When an O atom (bonded to 1 In and 2 Ga; 2.98 Å from the defect) at an O vacancy holding one H (charge -1; as H on metal; the missing O was bonded to 2 In, 1 Ga and 1 Zn; nearest metals In at 1.3 Å, In at 2.1 Å, Ga at 2.3 Å, Zn at 2.7 Å and Ga at 3.4 Å) in a-InGaZnO4 (cooling rate 3 K/ps) is calculated with LAK on r²SCAN geometries (remark: such values missed their lab check; a learned potential made the glass; metals trap two of the electrons, and in HSE06 such forms are almost never as stable as charge +1), the ¹⁷O quadrupole coupling constant (C_Q) is 3.55 MHz.